Simulation summary

HfZrO4 (space group Pc), Cu on Hf's site, polar orthorhombic phase, Hf and Zr in alternate (001) planes, charge 0, spin 3/2, about C1 symmetry, nucleus: Zr with 7 O at 2.03 to 2.29 Å, 3.62 Å from the atom with the most spin
functional: r2SCAN on HSE06 geometries
remark: hardly checked against measurements for such a metal; a lower, rearranged state exists; the isotropic part lacks core polarization; in a test radical the isotropic part was over 25% off the all-electron value
⁹¹Zr anisotropic hyperfine coupling constant b (A∥ = a + 2b): -0.84 MHz